| Compound | Symmetry | Case | Theory | Remark | Net moment [μB/atom] |
|---|---|---|---|---|---|
| Mn3Pt | Pm-3m | (111) surface, 6.2 Å film | PBEsol | doubtful | 0.59 |
| inverse Heusler Mn2CoSb | - | (110) surface, slab thickness = 8.3 Å | vdW-DF-cx | doubtful: the run may have ended in a false, metastable or unconverged electronic or spin state | 1.64 |
| WFePt2 | P4/mmm | (110) surface, 3.8 Å film | r²SCAN | - | 0.91 |
| YMn2PN | Cmcm, no. 63 | (100) surface, slab thickness = 7.1 Å | r2SCAN+rVV10 | - | 1.25 |
| PVS4 | C2/m | sheet, 1 layer | rVV10 | - | 0.06 |
| TaSiP | - | (100) film, around 8 Å in thickness, indices relative to the ordered structure's axes, outermost Ta exchanged for V | HSE06 | - | 0.19 |
| Ti5Fe4Rh | P4/mmm | - | r²SCAN | doubtful | 0.16 |
| CuB2C8N8 | C2/m, no. 12 | sheet, 2 ML | HSEsol | - | 0.05 |
| Ni4Zn | R-3m, no. 166 | (10-11) surface, slab thickness = 4.3 Å | HSE06 | doubtful: the cells may be in different spin or electronic states, so their differences needn't come from the stated change | 0.74 |
| EuNiSi2 | Cmcm | (001) surface, 8.0 Å film | optB86b-vdW+U | not the ground state | 1.78 |
| monoclinic CeNbO4 | - | (010) surface, slab thickness = 5.6 Å | PBEsol+SOC | - | 0.16 |
| Nb3Mo2CrC5N | Cm, no. 8 | - | r²SCAN | not the ground state | 0.15 |